DFT results

Compound, Symmetry, Case, Method, Result
Cd₃Zn₂S₄Se, Cm, "neutral missing Zn atom (next to 3 S and 1 Se), 30-atom supercell, referenced to the pure elements", DFT-PBE, E_form 3.50 eV
Na₄ZnHg₃As₄ (sodium zinc mercury arsenide), I4̄2m, -, DFT (r2SCAN), density 6.369 g/cm³; average nearest-neighbor distance 2.809 Å; unit-cell parameter a 6.200 Å; c-axis lattice parameter 14.36 Å; average bond length from Zn to its 4 closest atoms 2.647 Å; average bond length from Hg to its 4 closest atoms 2.813 Å
cobalt metal (Co), -, "(0001) slab, thickness ≈ 10 Å, Pd substituted for the outermost Co", DFT-PBEsol, work function Φ 5.14 eV
PdZnAl intermetallic, -, "(110) slab, thickness ≈ 8 Å, Hg substituted for the outermost Zn", DFT-PBEsol, average nearest-neighbor distance 2.531 Å; vertical distance between the top and bottom atoms 7.816 Å; substituent–host NN distance in the slab 2.737 Å